Ni in Fm-3m, spins alternating (001) planes by optB88-vdW (remark: doubtful: it includes the strain energy of another functional's geometry) → ΔE relative to the ferromagnetic (FM) start 52.36 meV per Ni atom
Ni2SiO4 spinel, non-spin-polarized by RPBE (remark: doubtful: it includes the strain energy of another functional's geometry) → ΔE relative to the ferromagnetic (FM) start 892.0 meV per Ni atom
wolframite WNiO4, opposite spins on successive (001) layers by SCAN (remark: doubtful: it includes the strain energy of another functional's geometry) → ΔE relative to the ferromagnetic (FM) start -5.83 meV per Ni atom